Simulation summary

Crystal & Symmetry & Case & Method & Remark & Surface energy [J/m²] \\
\hline
(101)-oriented tetragonal Zr4GaSi surface & P4/mcc, #124 & 8.3 Å film & r2SCAN+SOC & doubtful: it includes the strain energy of another functional's geometry & 1.9 \\
(11-20)-oriented rhombohedral Ge6SiC surface & R3m, #160 & 5.7 Å film & GGA-PBEsol & - & 0.7 \\
(100)-oriented tetragonal BaAl2S4 surface & P4/nbm, #125 & 11.5 Å film & HSE06 & - & 0.2 \\
(110)-oriented tetragonal Zr3Pd5 surface & P4/mmm, #123 & 9.7 Å film & HSE06 & doubtful: it includes the strain energy of another functional's geometry & 1.5 \\
(100)-oriented tetragonal IrRh3 surface & I4/mmm, #139 & 3.8 Å film & r²SCAN & - & 2.7 \\
(10-10)-oriented hexagonal MgFe2 surface & P6_3/mmc, #194 & 12.4 Å film & GGA-PBEsol & - & 1.7 \\
(100)-oriented orthorhombic ordered HgSe0.5Te0.5 surface & Pmn2_1, #31 & 13.4 Å film & LAK & doubtful: it includes the strain energy of another functional's geometry & 0.1 \\
RhCu4Zn5 & P4/mmm & (110) surface, 6.3 Å film & r2SCAN+SOC & doubtful: it includes the strain energy of another functional's geometry & 1.4 \\
(101)-oriented tetragonal TaRu3Si2 surface & P4/mmm, #123 & 11.1 Å film & PET-OMat-S (machine-learned potential) & - & 2.4 \\
(0001)-oriented rhombohedral Ca4Ag2Ga surface & R-3m, #166 & 8.3 Å film & GGA-PBEsol & - & 0.5 \\
(100)-oriented monoclinic AgPb2ClBr4 surface & C2/m, #12 & 11.9 Å film & PBEsol+D3(BJ) & doubtful: it includes the strain energy of another functional's geometry & 0.6 \\
MgZr4Zn & P4/mmm & (110) surface, 4.4 Å film & SevenNet-l3i5 (machine-learned potential) & - & 0.9 \\
Sc3S2 & R-3c & (0001) surface, 5.8 Å film & HSE06 & doubtful: it includes the strain energy of another functional's geometry & 1.2 \\
(100)-oriented tetragonal SrMg2Sn2 surface & P4/nmm, #129 & 9.5 Å film & LDA & doubtful: it includes the strain energy of another functional's geometry & 0.7 \\
(100)-oriented tetragonal ZrTiAs surface & I4/mmm, #139 & 3.7 Å film & HISS & doubtful: it includes the strain energy of another functional's geometry & 2.2 \\
(110)-oriented tetragonal La4AgIn surface & P4/mmm, #123 & 11.1 Å film & r²SCAN & - & 0.7 \\